First-principles data

monocation [Bi(H$_{2}$PO$_{4}$)(OH)(H$_{2}$O)$_{4}$]⁺ in water solution, pentagonal pyramidal, singlet, ligand bound by 1 phosphoryl O, protonated at phosphoryl O ×2; ligand, in any protonation state: phosphate
functional: ωB97M-V/SMD//B3LYP-D4 with 12 explicit outer waters
Σq_IAO(outer H2O): 0.32 e

a-In–Ga–Zn–O with cation ratio In:Ga:Zn = 4:2:3, O atom (of a hydroxyl; neighbours Zn at 1.98 Å (which has 5 O), In at 2.23 Å (5 O), In at 2.38 Å (6 O); H at 0.973 Å; 0.97 Å from the defect) at interstitial H (charge -1; as a hydroxyl; nearest metals Zn at 2.4 Å, In at 2.6 Å, In at 2.6 Å, In at 3.0 Å and In at 3.0 Å)
functional: LAK ΔSCF on r²SCAN geometries
remark: a learned potential made the glass; it may ionize in a larger cell; metals trap two of the electrons, and in HSE06 such forms are almost never as stable as charge +1; includes a lasting rearrangement of the glass; without the cell's charged background, about 0.2 eV higher per unit of positive charge
O 1s core-level binding energy shift relative to the O average in the defect-free film: 1.37 eV

α-cristobalite SiO$_{2}$(101) with 4.9 Q³ silanols/nm², O atom (in C2H8AlHfO3; bonded to H, Al and Hf) of the adsorbed product of the step Hf-O-H* + AlMe3 → Hf-O-AlMe2* + CH4 (earlier: HfCl4 binds at O-H and loses Cl as HCl, then H2O replaces the grafted group's Cl with OH, releasing HCl (three times)), areal coverage of 0.61 per square nanometer
functional: r²SCAN on r²SCAN+rVV10 geometries
remark: the product may have lower forms
ground-state Bader charge of O: -1.38 e
Bader atomic charge q(O) in the core-hole final state, hole charge counted: -0.99 e
adsorbate Bader electron gain in the core-hole state (overstates charge transfer): 0.15

a-Si$_{3}$N$_{4}$ surface bearing 4.3 NH$_{2}$ groups and 4.3 NH groups per nm², RuO4 adsorbed on a full inhibitor layer of trichloro(propyl)silane (bound by Si(nPr)Cl3 + H* → SiC3H7Cl2* + HCl; 2.6 per nm²), less one molecule per cell,, 1.16 nm² supercell
functional: transition-state theory on optB88-vdW//r²SCAN+rVV10
remark: not checked against measurements; one patch of a glass that a learned potential made; the slab has a lower form; with estimated vibrations
activation energy of non-dissociative desorption at 250 °C (Arrhenius): 0.50 eV
decadic logarithm of the molecular desorption rate constant in s⁻¹ at 150 °C: 9.4
decadic logarithm of the molecular desorption rate constant in s⁻¹ at 250 °C: 10.5
decadic logarithm of the molecular desorption rate constant in s⁻¹ at 350 °C: 11.3

the reaction Hf(N(CH3)2)(NH)* → Hf(HN(CH3)2)N* on Hf/N-terminated HfN(100)
functional: harmonic transition-state theory on rev-vdW-DF2
remark: this method missed its lab check on barriers; the program warned about an electronic state
log10 k$_{f}$(200 °C) in s⁻¹: -8.3
log10 k$_{f}$(300 °C) in s⁻¹: -4.4
log10 k$_{f}$(400 °C) in s⁻¹: -1.7
log10(k_−1/s⁻¹), reverse step, T = 300 °C: 8.6

PtCu3 in Pm-3m, r2SCAN structure
functional: r²SCAN + Boltzmann transport with a constant mean free path
remark: this method missed its lab check; the mean Hall coefficient's sign depends on the scattering that is assumed
ordinary Hall effect (OHE) coefficient at 295 K (weak field, negative for electrons): 0.590 ×10⁻¹⁰ m³/C

β-gallia in C2/m, Cu incorporated on the Ga sublattice, charge -1, spin 1/2, on the Ga site with 6 O at a mean 2.00 Å, about C1 symmetry, nucleus: Ga with 4 O at 1.82 to 1.88 Å, 3.32 Å from the atom with the most spin, mean of 2 alike
functional: DFT-HSE06
C$_{Q}$(⁶⁹Ga): 16.8 MHz
quadrupole asymmetry parameter: 0.11
spin density integrated over the atom's Voronoi cell: 0.003 electrons
s-orbital spin population in the atom's PAW sphere: 0.001 electrons
l = 1 component of the spin population in the atom's PAW sphere: 0.001 electrons
integrated d spin density inside the atomic PAW sphere: 0.001 electrons

hcp caesium, r2SCAN-relaxed structure
functional: LAK + Boltzmann transport with a constant mean free path
remark: the same calculation in r2SCAN missed its lab check
initial slope dρ_H/dB of the ordinary Hall resistivity for B ∥ a at 295 K (negative if electron-like): -7.43 ×10⁻¹⁰ m³/C
weak-field ordinary Hall constant at 295 K for a c-axis field (positive if hole-like): -6.66 ×10⁻¹⁰ m³/C
directionally averaged low-field Hall coefficient R$_{0}$ at T = 295 K: -7.17 ×10⁻¹⁰ m³/C

pristine Ru(0001), reaction Hf(NMe2)4 → C8H23HfN4* + H* (by C-H scission; Hf(NMe2)4 = tetrakis(dimethylamido)hafnium) at a full inhibitor layer of 1,3-dimethylimidazol-2-ylidene (bound by IMe → C5H7N2* + ½ H2; 3.8 per nm²), 1.57 nm² supercell
functional: r²SCAN+rVV10
remark: not checked against measurements; a higher saddle may lie on the way
TS energy relative to separated reactants: 2.26 eV
transition-state energy relative to the adsorbed state: 3.00 eV
ΔE$_{TS}$ = E$_{TS}$(with inhibitor) − E$_{TS}$(without inhibitor), best site on each surface: 5.84 eV

cubic zinc(II) sulfide, vacancy-assisted diffusion of substitutional O on S sites, path: the lowest for long-range travel, charge 0
functional: DFT-r2SCAN
remark: not checked against measurements
activation barrier for hopping: 2.77 eV

Mo in place of Nb at the 180° domain wall on (11-20) in R3c LiNbO3, the Y wall, charge +1, defect at (0.5, 0.5, 0.5) of the non-polar parent's rhombohedral cell, one defect per 82 Å² of wall
functional: PBEsol on r²SCAN+rVV10 geometries
remark: not checked against measurements; uncorrected for its images' field, which can attract the wall
barrier to the wall stepping through the defect in the more favourable direction: 0.167 eV
migration barrier for the domain-wall step through the defect, harder direction: 0.168 eV
largest overall uphill energy for the domain wall to get past the defect, easier of the two directions: 0.269 eV
overall barrier to wall passage through the defect, higher-barrier direction: 0.271 eV

(10$\bar{1}$4)-oriented NiCl$_{2}$ surface, reaction Ni* + Cl* + C2H6(g) → Ni(C2H5)* + HCl(g) at a top Ni atom (originally bonded to 5 Cl), 1.44 nm² surface cell
functional: rev-vdW-DF2//r²SCAN+rVV10
remark: not checked against measurements; another spin state is close in energy; its electronic state is in doubt
reaction energy of the ligand uptake step: 2.02 eV

aqueous cleavage of the Si-N bond of Si(NH2)3-N(SiH3)2 (a cluster model of silicon nitride) by NH2OH (by its O), extra explicit waters: 3, etchant: 1 M, mechanism: associative
functional: ωB97M-V/C-PCM//B3LYP-D4
remark: this method missed its lab check; ωB97M-V's Si-N barriers are far below those from measured etch rates
Gibbs free energy barrier at 25 °C (largest rise from the reactants or any preceding minimum): 85.5 kJ/mol
log10 of the Eyring rate constant per bond (s⁻¹) at 25 °C and 1 M etchant: -2.2

near-interface oxygen vacancy at SiO$_{2}$/4H-SiC(11$\bar{2}$0), 0.0 Å into the amorphous SiO2 from interface 1, total charge 0, reaction: Si-Si + H2O → Si-OH + H-Si
functional: r²SCAN + transition-state theory with a kT/h prefactor
remark: one path at one site in one model; an end point may not be fully relaxed; may include a change elsewhere in the stack; not checked against measurements
common logarithm of the forward rate coefficient in s⁻¹, with zero-point correction, at 125 °C: -1.5
common logarithm of the forward rate coefficient in s⁻¹, with zero-point correction, at 400 °C: 4.6
zero-point-corrected log10 of the reverse reaction rate in s⁻¹ at 125 °C: -7.3
zero-point-corrected log10 of the reverse reaction rate in s⁻¹ at 400 °C: 1.2

second saddle point along the reaction coordinate for Si–Ge cleavage by HF$_{2}$⁻ in water (SiGe modeled as a Si(GeH$_{3}$)(OH)$_{2}$-GeH$_{3}$ cluster), no further explicit waters, etchant at 1 mol/L, associative path; at this point: Si-Ge breaks
functional: ωB97M-V/SMD//B3LYP-D4
Si-Ge WBO (bond to leaving group): 0.24
intrinsic atomic orbital partial charge on the central silicon atom: 1.54 e
IAO-derived partial atomic charge on the Ge being displaced: -0.35 e

gas-phase dissociation OsCp⁻ → Os⁻ + Cp
functional: ωB97M-V//ωB97X-D3(BJ)
remark: not checked against measurements; a ground state's spin is unsure
energy of dissociation at 0 K: 3.03 eV